2H-cuprous chromite(10-11) surface, top layer a half layer of O, then a half layer of CuO, a half layer of Cr, a half layer of CuO, a half layer of O and Cr, from the bulk band edges
functional: r2SCAN+U
valence band maximum below the vacuum level: 5.3 eV

Sr3Ga2P4(001) surface (space group C2/c), top layer a half layer of Sr, then GaP, from the bulk band edges
functional: r²SCAN
valence band maximum below the vacuum level: 3.5 eV

hexagonal La2O3 (space group P-3m1), (10-10) surface, ending in half a plane of O over LaO, from the bulk band edges
functional: HSE
valence band maximum below the vacuum level: 5.4 eV

Cu3VSeS3 (space group R3m), (0001) surface, ending in 3 Cu over SeS3, from the bulk band edges
functional: r²SCAN
valence band maximum below the vacuum level: 5.9 eV

AgCoS2(10-14) surface (space group R-3m), top layer S, then AgCo, from the bulk band edges
functional: r²SCAN
valence band maximum below the vacuum level: 5.2 eV

Ba8HfTi7O24 (space group I4mm), (100) surface, ending in Ba8O8 over HfTi7O16, from the bulk band edges
functional: HSE
valence band maximum below the vacuum level: 3.7 eV

Ag2Al2Te3S(11-1) surface (space group C2), top layer Ag, then Te, from the bulk band edges
functional: HSE
valence band maximum below the vacuum level: 5.9 eV

CsNiF3 (space group R-3m), (10-11) surface, ending in CsF over Cs, from the bulk band edges
functional: HSE
valence band maximum below the vacuum level: 6.3 eV

C6H6CdN10O2S(101) surface (space group P-1), top layer NS, then N, from the bulk band edges
functional: HSE
valence band maximum below the vacuum level: 6.8 eV

Mg2Ta2O7 (space group P-1), (001) surface, ending in half a plane of O over O and Mg, from the bulk band edges
functional: HSE
valence band maximum below the vacuum level: 8.7 eV

Ca2Al(SO4)2ClF2·4H2O (space group I4/m), (101) surface, ending in half a plane of Cl over H, from the bulk band edges
functional: HSE
valence band maximum below the vacuum level: 8.4 eV

ordered Cs0.4Li0.6I(31-1) surface (space group C2/m), top layer Li, then Cs, from the bulk band edges
functional: HSE
valence band maximum below the vacuum level: 6.0 eV